1. ordered Cs0.75Rb0.25MgP (No. 107): TPSS (remark: doubtful: it includes the strain energy of another functional's geometry) energy of mixing from CsMgP and RbMgP in the P4/nmm structure 2.340 meV/atom